Calculated properties

DFT-r2SCAN run on orthorhombic GeRuS (No. 31) finished: conduction-band effective mass along b = 0.46 mₑ, m_e* along a = 0.92 mₑ, electron effective mass along [001] = 2.2 mₑ
DFT-r2SCAN run on orthorhombic Nb14AgO36 (No. 71) finished: g(E_F) = 0.070 per eV per atom